Simulation summary

According to HSE06//r2SCAN+rVV10, the removal of one surface atom as SiI(g) on 4H-SiC(0001):H (1 ML H on the top Si layer) after substitution of 1.0 H nm⁻² by I (0.98 nm² surface cell) (remark: not checked against measurements; an upper bound; on the hexagonally stacked one of this polytype's two terraces) has a removal energy at the easiest site found, with any ligands taken from the surface of 9.14 eV.

At the HSE06//r2SCAN+rVV10 level, the removal of one surface atom as GeCl2(g) on monolayer Cl-terminated Ge(111) (one Cl per top Ge atom) after uptake of a further 1.6 Cl atoms per nm² (1.25 nm² surface cell) (remark: not checked against measurements; a rebuilt layer, which a real surface needn't reach; an upper bound) shows a removal energy at the easiest site found, with any ligands taken from the surface of 0.82 eV.

At the rev-vdW-DF2//r2SCAN+rVV10 level, the removal of one surface atom as NH3(g) on GaN(101̄0) with one NH₂ on each top Ga and one H on each top N, after adsorption of 6.1 HF per nm² (0.99 nm² surface cell) (remark: not checked against measurements; an upper bound) shows a removal energy at the easiest site found, with any ligands taken from the surface of 0.53 eV.

According to rev-vdW-DF2//r2SCAN+rVV10, the removal of one surface atom as H2O(g) on GeO₂(110) (rutile, initially clean) + 1.9 HBr(ads) per nm² (1.07 nm² surface cell) (remark: not checked against measurements; an upper bound; sensitive to the slab's thickness) has a removal energy at the easiest site found, with any ligands taken from the surface of 3.87 eV.

According to RPBE//r2SCAN+rVV10, the removal of one surface atom as HfBr4(g) on surface obtained by adsorbing 5.0 HBr per nm² on bare a-HfO₂ (1.20 nm² surface cell) (remark: not checked against measurements; a rebuilt layer, which a real surface needn't reach; an upper bound; one patch of a glass that a learned potential made) has a removal energy at the easiest site found, with any ligands taken from the surface of 1.27 eV.